{"formula": "4H-SiC", "sg": "No. 186", "case": "C interstitial complexed with Sc substituting for Si, 4H structure, net charge 0, Cs-symmetric geometry", "xc": "r2SCAN", "bond length C-C (at the defect) [Å]": 1.298, "net spin moment [μB]": 1}
{"formula": "C", "sg": "No. 227", "case": "C interstitial complexed with Si on a lattice site, defect charge +1, near-Cs geometry, strictly C1", "xc": "PBEsol at r²SCAN's lattice", "bond length C-C (the shortest at the defect) [Å]": 1.303}
{"formula": "HfO2", "sg": "No. 29", "case": "C substituting for O complexed with C substituting for O, charge state +4, 4-fold coordinated O site, C1 symmetry", "xc": "HSE06 at r²SCAN's lattice", "bond length C-C (at the defect) [Å]": 1.345}